DFT results

According to GW (G0W0@PBE), RbOH (rubidium hydroxide) [No. 11] ((010) in-plane biaxial strain of +0.75%) has a theoretical smallest valence-to-conduction band gap at the same k-point of 5.828 eV.
According to PET-MAD-S 1.6 (machine-learned potential), ZnSnTe2 [No. 115] has a formation enthalpy of -0.21 eV atom⁻¹.